ordered ZnS0.5Se0.25Te0.25 (#160)
functional: PBEsol
theoretical smallest direct gap: 0.273 eV

ordered PtGeTe0.5S0.5 (#4), external pressure of 5 GPa
functional: AM05
theoretical smallest direct gap: 0.858 eV

NbSbP2O10 (P4mm), +1.6% biaxial strain in the (001) plane, other dimensions held
functional: LDA
theoretical smallest direct gap: 1.035 eV

InGaP2 (R3m)
functional: HSE06
theoretical smallest direct gap: 1.588 eV
measured: Ga0.5In0.5P (alloy, F-43m): band gap = 1.85 eV (direct)